Q: What does DFT (PBE) give for Co₂Si₂TiV (No. 11)?
A: The electronic density of states near the Fermi level (within about 0.4 eV) is 0.724 states/eV per atom.

Task: estimate the DFT (PBE) result for orthorhombic GePd (remark: doubtful: it includes the strain energy of another functional's geometry).
Answer: E_form -0.4 eV/atom

Task: estimate the DFT (PBEsol) result for an O dopant on a N site (next to 1 In and 3 Y) in Al₂InN₆Y₃ (No. 157) (x_O = 16.7%) (remark: doubtful: the moment doesn't fit the electron count, so bands are partly filled on this k-mesh).
Answer: net spin magnetisation per cell 0.664 Bohr magnetons and largest atomic spin magnetic moment 0.114 Bohr magnetons

Task: estimate the PBE+D3(BJ) result for a Te dopant on a Br site in BrClN₂Ti₂ (No. 25) (1/4 substitution).
Answer: substitutional energy 2.6 eV

Task: estimate the DFT-LDA result for a neutral C interstitial in CGe₂Si (No. 156) (relative to the pure elements, supercell of 36 atoms) (remark: doubtful: it includes the strain energy of another functional's geometry).
Answer: E_form 2.2 eV

Task: estimate the r2SCAN meta-GGA result for HfWO4 (F222).
Answer: electronic density of states near the Fermi level (within about 0.4 eV) 0.445 states/eV per atom

Task: estimate the PBE+D3(BJ) result for ordered Si₁.₅Ge₁.₅N₄ (No. 6) (remark: doubtful: it includes the strain energy of another functional's geometry).
Answer: E_form -0.6 eV/atom

Task: estimate the DFT (PBE) result for the (101) surface of SiTa₂ (No. 140) (7.9 Å thick film).
Answer: electronic density of states near the Fermi level (within about 0.2 eV) 0.835 states/eV per atom

Q: What does DFT (PBEsol) give for the (010) surface of NbSi₄Ti (No. 38) (5.3 Å thick film)?
A: The surface energy γ is 2.2 J m⁻².

Task: estimate the r2SCAN meta-GGA result for ordered Ge₀.₂₅Sn₀.₇₅O₂ (No. 71).
Answer: lattice constant a 6.254 angstrom, lattice constant b 6.617 angstrom and unit-cell edge length c 6.634 angstrom

Q: What does HSEsol give for the (110) surface of PtSiTi (No. 216) (10.4 Å thick film) (remark: doubtful: the step to a band edge, which was taken from another method's bands, may not hold here)?
A: The theoretical lowest direct bandgap is 0.527 eV.

Task: estimate the WC result for the (001) surface of rock salt AsSn (No. 225) (8.6 Å thick film) (remark: doubtful).
Answer: electronic density of states near the Fermi level (within about 0.2 eV) 0.584 states/eV per atom